Simulation summary

## Ni(tmeda)Cl2 adsorbed on Ni/Si-terminated NiSi(111), tmeda: tetramethylethylenediamine
r2SCAN+rVV10//rev-vdW-DF2 results
remark: the same calculation in rev-vdW-DF2 missed its lab check on binding energies; may be bound too weakly, as this method favours another spin
harmonic free energy of adsorption at 10 Pa (200 °C): -0.87 eV
harmonic free energy of adsorption at 10 Pa (300 °C): -0.61 eV
harmonic free energy of adsorption at 10 Pa (400 °C): -0.35 eV

## Ni(dmap)2 adsorbed on Ni-terminated δ-Ni2Si(100) (axes b < a < c), dmap: 1-dimethylamino-2-propoxide
optB88-vdW//rev-vdW-DF2 results
remark: the same calculation in rev-vdW-DF2 missed its lab check on binding energies
harmonic free energy of adsorption at 10 Pa (200 °C): -1.34 eV
harmonic free energy of adsorption at 10 Pa (300 °C): -1.04 eV
harmonic free energy of adsorption at 10 Pa (400 °C): -0.74 eV

## HN(CH3)2 adsorbed on the N-terminated (10-11) surface of ε-TaN
rev-vdW-DF2 results
remark: this method missed its lab check on binding energies
harmonic free energy of adsorption at 10 Pa (200 °C): -0.62 eV
harmonic free energy of adsorption at 10 Pa (300 °C): -0.37 eV
harmonic free energy of adsorption at 10 Pa (400 °C): -0.12 eV

## 1,3-cyclohexadiene on the Mo(111) surface, chd: 1,3-cyclohexadiene
RPBE//rev-vdW-DF2 results
remark: the same calculation in rev-vdW-DF2 missed its lab check on binding energies
harmonic free energy of adsorption at 10 Pa (200 °C): 0.35 eV
harmonic free energy of adsorption at 10 Pa (300 °C): 0.64 eV
harmonic free energy of adsorption at 10 Pa (400 °C): 0.92 eV

## SiH3OC(CH3)(CHC(CH3)(O)) adsorbate on the Si-terminated (111) surface of NiSi2
r2SCAN+rVV10//rev-vdW-DF2 results
remark: the same calculation in rev-vdW-DF2 missed its lab check on binding energies; a lower, chelated state may have been missed
harmonic free energy of adsorption at 10 Pa (200 °C): -0.50 eV
harmonic free energy of adsorption at 10 Pa (300 °C): -0.19 eV
harmonic free energy of adsorption at 10 Pa (400 °C): 0.11 eV

## MoF3 on tetragonal MoSi2(112) with Si termination
optB88-vdW//rev-vdW-DF2 results
remark: the same calculation in rev-vdW-DF2 missed its lab check on binding energies
harmonic free energy of adsorption at 10 Pa (200 °C): -1.99 eV
harmonic free energy of adsorption at 10 Pa (300 °C): -1.70 eV
harmonic free energy of adsorption at 10 Pa (400 °C): -1.41 eV

## H2 on tetragonal WSi2(112) with Si termination
optB88-vdW//rev-vdW-DF2 results
remark: the same calculation in rev-vdW-DF2 missed its lab check on binding energies
harmonic free energy of adsorption at 10 Pa (200 °C): 0.60 eV
harmonic free energy of adsorption at 10 Pa (300 °C): 0.73 eV
harmonic free energy of adsorption at 10 Pa (400 °C): 0.85 eV

## BH2N(C(CH3)(NCH3))(CH3)* on Co(0001)
optB88-vdW//rev-vdW-DF2 results
remark: the same calculation in rev-vdW-DF2 missed its lab check on binding energies
harmonic free energy of adsorption at 10 Pa (200 °C): -0.80 eV
harmonic free energy of adsorption at 10 Pa (300 °C): -0.48 eV
harmonic free energy of adsorption at 10 Pa (400 °C): -0.16 eV

## TiCl4 adsorbed on Si/Ti-terminated C54-TiSi2(131) (axes a < b < c)
RPBE//rev-vdW-DF2 results
remark: the same calculation in rev-vdW-DF2 missed its lab check on binding energies
harmonic free energy of adsorption at 10 Pa (200 °C): -0.19 eV
harmonic free energy of adsorption at 10 Pa (300 °C): 0.08 eV
harmonic free energy of adsorption at 10 Pa (400 °C): 0.35 eV

## AlClF2/CoAl(110) with mixed Al/Co termination
optB88-vdW//rev-vdW-DF2 results
remark: the same calculation in rev-vdW-DF2 missed its lab check on binding energies
harmonic free energy of adsorption at 10 Pa (200 °C): -0.71 eV
harmonic free energy of adsorption at 10 Pa (300 °C): -0.45 eV
harmonic free energy of adsorption at 10 Pa (400 °C): -0.19 eV

## Al(C2H5)I2 surface species on an Al3Ta(110) slab with aluminum termination
r2SCAN+rVV10//rev-vdW-DF2 results
remark: the same calculation in rev-vdW-DF2 missed its lab check on binding energies
harmonic free energy of adsorption at 10 Pa (200 °C): -0.92 eV
harmonic free energy of adsorption at 10 Pa (300 °C): -0.63 eV
harmonic free energy of adsorption at 10 Pa (400 °C): -0.35 eV

## O2* on Ru(0001)
RPBE//rev-vdW-DF2 results
remark: the same calculation in rev-vdW-DF2 missed its lab check on binding energies; some starts fell apart, so it may be short-lived
harmonic free energy of adsorption at 10 Pa (200 °C): 0.79 eV
harmonic free energy of adsorption at 10 Pa (300 °C): 1.03 eV
harmonic free energy of adsorption at 10 Pa (400 °C): 1.26 eV

## c-CH2CH2CH2CH2CH2CH2CHCH/Ir(211)
r2SCAN+rVV10//rev-vdW-DF2 results
remark: the same calculation in rev-vdW-DF2 missed its lab check on binding energies
harmonic free energy of adsorption at 10 Pa (200 °C): -1.45 eV
harmonic free energy of adsorption at 10 Pa (300 °C): -1.16 eV
harmonic free energy of adsorption at 10 Pa (400 °C): -0.88 eV

## IrF4* on Si-terminated IrSi(011) (setting with b < a < c)
rev-vdW-DF2 results
remark: this method missed its lab check on binding energies; some starts fell apart, so it may be short-lived
harmonic free energy of adsorption at 10 Pa (200 °C): -3.17 eV
harmonic free energy of adsorption at 10 Pa (300 °C): -2.90 eV
harmonic free energy of adsorption at 10 Pa (400 °C): -2.63 eV

## SiO* on Rh(111)
rev-vdW-DF2 results
remark: this method missed its lab check on binding energies
harmonic free energy of adsorption at 10 Pa (200 °C): -1.72 eV
harmonic free energy of adsorption at 10 Pa (300 °C): -1.49 eV
harmonic free energy of adsorption at 10 Pa (400 °C): -1.26 eV

## CH3CHNCH3 adsorbed on Al/Ir-terminated IrAl(110)
r2SCAN+rVV10//rev-vdW-DF2 results
remark: the same calculation in rev-vdW-DF2 missed its lab check on binding energies
harmonic free energy of adsorption at 10 Pa (200 °C): -0.22 eV
harmonic free energy of adsorption at 10 Pa (300 °C): 0.08 eV
harmonic free energy of adsorption at 10 Pa (400 °C): 0.37 eV

## Co(iPr-amd)2 adsorbed on Si-terminated CoSi2(111), iPr-amd: N,N'-diisopropylacetamidinate
r2SCAN+rVV10//rev-vdW-DF2 results
remark: the same calculation in rev-vdW-DF2 missed its lab check on binding energies; may be bound too weakly, as this method favours another spin
harmonic free energy of adsorption at 10 Pa (200 °C): -0.89 eV
harmonic free energy of adsorption at 10 Pa (300 °C): -0.51 eV
harmonic free energy of adsorption at 10 Pa (400 °C): -0.14 eV

## SiClI3/TiSi(210) (Si termination, lattice parameters b < c < a)
optB88-vdW//rev-vdW-DF2 results
remark: the same calculation in rev-vdW-DF2 missed its lab check on binding energies; an adsorbate has partly split; some starts fell apart, so it may be short-lived
harmonic free energy of adsorption at 10 Pa (200 °C): -1.16 eV
harmonic free energy of adsorption at 10 Pa (300 °C): -0.90 eV
harmonic free energy of adsorption at 10 Pa (400 °C): -0.65 eV

## HCl adsorbed on Cu(111)
rev-vdW-DF2 results
remark: this method missed its lab check on binding energies
harmonic free energy of adsorption at 10 Pa (200 °C): 0.71 eV
harmonic free energy of adsorption at 10 Pa (300 °C): 0.89 eV
harmonic free energy of adsorption at 10 Pa (400 °C): 1.07 eV

## SiH4* on Ni(111)
rev-vdW-DF2 results
remark: this method missed its lab check on binding energies; some starts fell apart, so it may be short-lived
harmonic free energy of adsorption at 10 Pa (200 °C): -0.87 eV
harmonic free energy of adsorption at 10 Pa (300 °C): -0.66 eV
harmonic free energy of adsorption at 10 Pa (400 °C): -0.45 eV

## SiH3I/CoSi(100) with mixed Co/Si termination
r2SCAN+rVV10//rev-vdW-DF2 results
remark: the same calculation in rev-vdW-DF2 missed its lab check on binding energies; some starts fell apart, so it may be short-lived; the slab's lower magnetic state isn't used
harmonic free energy of adsorption at 10 Pa (200 °C): -1.00 eV
harmonic free energy of adsorption at 10 Pa (300 °C): -0.74 eV
harmonic free energy of adsorption at 10 Pa (400 °C): -0.49 eV